Calculated properties

r²SCAN+rVV10 gives Sn-doped polar orthorhombic ZrO2 (Pca2₁) with Sn on 6.25% of cation sites (in-plane lattice fixed to the polar phase's (111) plane at 0% biaxial strain, most stable orientation of this phase, one Zr30Sn2O64 special quasirandom structure) (remark: not checked against measurements) an energy relative to the polar orthorhombic Pca2_1 film of 0.0 meV per formula unit.

G0W0@ωB97X-D3(BJ)//ωB97X-D3(BJ) gives gaseous SOF4 (name: thionyl tetrafluoride) a binding energy of occupied level 1 counted down from the HOMO, degenerate levels counted once of 13.6 eV, a binding energy of occupied level 2 counted down from the HOMO, degenerate levels counted once of 14.8 eV, a binding energy of occupied level 3 counted down from the HOMO, degenerate levels counted once of 15.8 eV, a binding energy of occupied level 4 counted down from the HOMO, degenerate levels counted once of 16.4 eV, a binding energy of occupied level 5 counted down from the HOMO, degenerate levels counted once of 16.9 eV and a binding energy of occupied level 6 counted down from the HOMO, degenerate levels counted once of 18.4 eV.

harmonic transition-state theory on RPBE//rev-vdW-DF2 predicts that the reaction Rh(MeCp)(chd)* → Rh(cyclo[CH2CHCHCHCHCH])(MeCp)* + H* on Rh(100) (chd: 1,3-cyclohexadiene) (remark: a lower path, on which other bonds change too, may exist) has a log10 of the probability of reaction per surface impingement from the gas at 300 °C of -13.4.

optB88-vdW on rev-vdW-DF2 geometries predicts that an ordered monolayer of the thiol C4H10S (R-SH → RS* + ½ H2, R = butyl) on clean ZrN(100) (3.82 molecules/nm², 2 per cell) (remark: not checked against measurements; noisy by about 0.05 eV) has a work function of the surface without the monolayer of 2.71 eV.